{"formula": "free-standing (111) slab of polar orthorhombic (Pca21) ZrO2 with 6 cation layers", "case": "polar axis c, with 1 × (OH⁻ added on the positive face and H⁺ added on the negative face), doped with 1 Ge for Zr per 46 Å² cell, dopants in the outermost cation layer at the polarization's negative face", "xc": "one-shot HSE06 on r2SCAN+rVV10 orbitals and geometries", "remark": "not checked against measurements; includes a lasting rearrangement of the host", "solution energy E_sol of Ge from rutile-type GeO2, with release of monoclinic ZrO2 [eV per Ge]": 0.544}